When an O atom (bonded to Mo) of intact adsorbed MoO2Cl2 on adsorbate-free Pd(111) (θ = 0.95 nm⁻²) is calculated with r²SCAN+rVV10 (remark: at best metastable, as a reacted form is lower), the bond length d(O-Mo) is 1.69 Å and the Δz above the uppermost heavy atom of the adsorbate-free surface is 3.9 Å.

When an O atom (in Cl2MoO2; bonded to Mo, and to Si of the surface) of reacted MoO2Cl2 (turned into Cl3MoO2 (with Cl from the slab, on Si)) on Si0.5Ge0.5(100)-2×1 with 1 ML of Cl (one on every dimer atom) (θ = 0.82 nm⁻²) is calculated with r²SCAN+rVV10 (remark: one random arrangement of the alloy; other products may be lower), the bond length d(O-Mo) is 1.89 Å, the d(O–Si_surf) is 1.64 Å and the Δz above the uppermost heavy atom of the adsorbate-free surface is -0.5 Å.